Simulation summary

We ran PBEsol ΔSCF on r2SCAN+rVV10 geometries on a surface Hf atom (bonded to 6 O, and to O of the adsorbate; 3.2 Å below the adsorbate-free surface's top heavy atom) beside intact adsorbed AlMe2(OiPr) on am-HfO2 with a surface OH concentration of 6.7 per nm² (adsorbed at a surface density of 0.84 × 10¹⁴ per cm²) (remark: its lab check passed, but had no case like this; one small patch, and a learned potential made the glass; its calibration, in a metal, may not carry over; less sure for a transition metal in a compound) and found that its Hf 4f7/2 binding energy (referenced to the vacuum level of the adsorbate-free surface, calibrated to one measured line) is 20.48 eV.